When substitutional In on the Be site (InBe) in α-BeO (defects of charge +1 at 1×10²⁰ cm⁻³, 300 K, single-mode relaxation time approximation, no scattering by free electrons or holes) is calculated with HSE06 (partly with r2SCAN force constants) + T-matrix and Boltzmann transport (remark: the same calculation in r2SCAN missed its lab check on dopants that give free carriers; the defect's scattering is probably a little low; from a small supercell, whose images affect the defect strongly), the phonon frequency (below which 50% of the heat is carried) is 11 THz and the phonon mean free path (below which 50% of the heat is carried) is 40 nm. We ran r2SCAN-D4//ωB97X-D3(BJ) on the gas-phase dissociative electron attachment e⁻ + Nb(OEt)3 → Nb(OEt)2 + OEt⁻ (remark: not checked against measurements) and found that its thermochemical threshold energy at 0 K is 2.30 eV. When aqueous Si–Si hydrolysis of the silicon model cluster Si(OH)3–SiH2OH (pure water, 3 explicit water molecules added, via the associative pathway) is calculated with ωB97M-V/C-PCM//B3LYP-D4 (remark: this method missed its lab check; in ωB97M-V/SMD it lies below a neighboring minimum, so is no barrier from that side), the Gibbs energy of the first transition state relative to the separated reactants (Si-O forms and 2 H transfers, 25 °C) is 92.8 kJ/mol and the Gibbs energy of the second transition state relative to the separated reactants (H transfer, 25 °C) is 90.7 kJ/mol. When substitutional Cl on the O site (ClO) in rhombohedral LiNbO3 [R3c, no. 161] is calculated with r2SCAN with HSE06 band edges + a polaron self-interaction correction (remark: this method missed its lab check on levels), the zero phonon line (hole capture at charge 0) is 4.32 eV, the relaxation energy (hole capture at charge 0) is 0.82 eV, the mean phonon energy (hole capture at charge 0) is 81 meV, the lower bound on the Huang Rhys factor (hole capture at charge 0) is 10.0, the classical barrier to nonradiative capture (hole capture at charge 0) is 3.75 eV and the emission width at 300 K (hole capture at charge 0) is 0.63 eV.